Computed values

When tetragonal Sr8Rh3TaO16 in I-4, #82 is calculated with HSE, the maximum magnitude of the atomic-sphere moment μ(Rh) is 0.56 μB and the maximum magnitude of the atomic-sphere moment μ(O) is 0.10 μB.
We ran r²SCAN on cubic Y6Mg23 in Fm-3m, #225 and found that its volume-normalised absorption cross-section of a small spherical particle in water over 400–700 nm is 16 μm²/μm³ and its volume-normalised absorption cross-section of a small spherical particle in water over 700–1350 nm is 3.7 μm²/μm³.
When tetragonal La2PdZn4Al3 in P-4m2, #115 is calculated with r²SCAN, the mean atomic volume is 19.8 Å3/atom.
We ran r2SCAN+rVV10 on monoclinic Ra2NiSb2 in C2/m, #12 and found that its occupation n_3d per Ni atom is 9.0, its Ni 3d-band center vs. EF (occupied states) is -1.15 eV, its occupation n_5s per Sb atom is 1.8, its Sb 5s-band center vs. EF (occupied states) is -8.72 eV, its occupation n_5p per Sb atom is 4.4 and its Sb 5p-band center vs. EF (occupied states) is -1.99 eV.
We ran r²SCAN on trigonal RbAlW2O8 (rubidium aluminum tungstate) in P-3m1, #164 and found that its electron mass m* in the basal (ab) plane is 5.2 mₑ and its effective mass of electrons along the crystallographic c axis is 7.3 mₑ.
When monoclinic Na2NiAlO4 in P2/m, #10 is calculated with r2SCAN+U, the closest Al–O contact distance is 1.91 Å, the closest Ni–O contact distance is 1.92 Å and the closest Na–O contact distance is 2.28 Å.
When monoclinic CrCoRu in P2_1/m, #11 is calculated with r²SCAN, the net magnetization is 0.073 T and the spin polarisation at the Fermi level is 31 %.
We ran r²SCAN on monoclinic K2Re3C2N2Se5 in P2_1/c, #14 and found that its occupation n_3p per K atom is 6.0, its barycentre of the filled part of the K 3p band referenced to the valence band edge Ev is -14.08 eV, its occupation n_5d per Re atom is 5.6, its barycentre of the filled part of the Re 5d band referenced to the valence band edge Ev is -3.56 eV, its occupation n_2p per C atom is 2.5 and its barycentre of the filled part of the C 2p band referenced to the valence band edge Ev is -5.04 eV.